Compound	Case	Method	Remark	Energy difference from the polar Pca2_1 phase, E − E(Pca2_1) [meV per formula unit]
zirconium-doped HfO$_2$, monoclinic P21/c polymorph, 25% cation-site doping	σ = 0, single SQS configuration, Hf$_{24}$Zr$_8$O$_{64}$	HSE06 on r2SCAN+rVV10 geometries	not checked against measurements	-67.5
ZrO$_2$:La,Ga (antipolar Pbca, La = 6.25% of cations, Ga = 6.25% of cations, compensating V_O = 3.12% of O sites)	σ = 0, single SQS configuration, Zr$_{28}$La$_2$Ga$_2$O$_{62}$	DFT (PBEsol)	not checked against measurements; the polar phase is strongly distorted	2.9
Pbcn-phase Hf$_{0.5}$Zr$_{0.5}$O$_2$ with Ti substituting 9.38% of the cations	σ = 0, single SQS configuration, Zr$_{15}$Hf$_{14}$Ti$_3$O$_{64}$	r2SCAN meta-GGA	not checked against measurements	18.5
non-polar orthorhombic (Pbcn) HfO2 with Al on 12.5% of the cation sites and compensating vacancies on 3.12% of the O sites, with the dopants filling adjacent cation planes in turn, normal to the polar phase's c axis	σ = 0, Hf$_{28}$Al$_4$O$_{62}$ supercell	DFT (PBEsol)	not checked against measurements	44.7
tetragonal HfO$_2$ in P42/nmc with Al at 6.25% of the cation sites, compensating O vacancies at 1.56% and non-compensating O vacancies at 1.56% of the O sites	σ = 0, single SQS configuration, Hf$_{30}$Al$_2$O$_{62}$	r2SCAN meta-GGA	the same calculation in r2SCAN+rVV10 missed its lab check; the tetragonal cell is distorted, and is tetragonal only on average	29.7
orthorhombic Hf$_{0.5}$Zr$_{0.5}$O$_2$ (Pbcn, nonpolar) doped with 3.12 cation% Al and 1.56 anion% F	σ = 0, single SQS configuration, Zr$_{16}$Hf$_{15}$AlO$_{63}$F	DFT (PBEsol)	not checked against measurements	74.2
titanium-doped Hf$_{0.5}$Zr$_{0.5}$O$_2$, monoclinic P21/c polymorph, 3.12% cation-site doping	σ = 0, single SQS configuration, Zr$_{16}$Hf$_{15}$TiO$_{64}$	r2SCAN+rVV10	not checked against measurements	-40.2
ZrO$_2$:La,Al (antipolar Pbca, La = 6.25% of cations, Al = 6.25% of cations, compensating V_O = 3.12% of O sites)	σ = 0, single SQS configuration, Zr$_{28}$La$_2$Al$_2$O$_{62}$	HSE06 on r2SCAN+rVV10 geometries	not checked against measurements; the polar phase is strongly distorted	4.5